Computed values

r2SCAN+rVV10 predicts that interstitial O (O_i) in Cu3AsTe4 (space group I-42m) has a relaxation volume of one O interstitial of 8.7 Å3 and a change in total magnetization of the cell upon insertion of one O atom of 0.00 μB.
r²SCAN predicts that the O self-interstitial (O_i) in Ba2Sc2O5 (space group Pbam) has a relaxation volume of one O interstitial of 7.2 Å3 and a change in total magnetization of the cell upon insertion of one O atom of 2 μB.